With TASK, we obtain for an O vacancy near the interface of amorphous Al2O3 on SnO(001) (4.9 Å into the amorphous Al2O3 from interface 2, at a site bonded to 3 Al) (remark: one site in one model; shallow levels aren't counted) a thermodynamically stable charge state for all Fermi levels in the SnO gap of 0.00 e.